Computed values

| Compound | Space group | Case | Theory | Remark | Binding energy of interstitial boron to the vacancy excluding ZPE (positive for attraction) [eV] | B–vacancy binding energy (relative to interstitial B, positive for attraction, with r2SCAN ZPE correction) [eV] |
|---|---|---|---|---|---|---|
| Ti₂CN | I4₁/amd, tetragonal | bound B–vacancy pair, with the vacancy on the Ti site,, 1 N and 2 C around the boron atom | RPBE on rescaled r2SCAN geometries | not checked against measurements | 3.90 | 3.92 |